First-principles data

Q: What does r2SCAN give for Ba2SiSb6 (#15)?
A: The volume is 37.9 Å³ per atom.

Task: estimate the r2SCAN+rVV10 result for Tl2Sb4S (#166).
Answer: density 7.22 g/cm³, energy above competing phases 17 meV/atom, cohesive energy 2.87 eV/atom and states at Fermi level 0.06 per eV per atom

Q: What does r2SCAN give for Zr3Ti3MnSb2 (#189)?
A: The bulk modulus is 114 GPa.

Task: estimate the r2SCAN+U result for Cu2MnSnO4 (#10).
Answer: density 5.81 g/cm³ and energy above competing phases 56 meV/atom